LDA predicts that B3P2N (space group Cmcm) has a volume of 13 Å³ per atom.